Calculated properties

[r2SCAN meta-GGA] Ge7Si5C2 (R3m), P-on-Ge substitution (site 7 of 7), 14.3% P: a-axis length = 3.734 Å, unit cell dimension c = 63.28 Å, average distance from the dopant atom to the nearest neighboring atom = 1.817 Å, change in average atomic volume = -2.487 %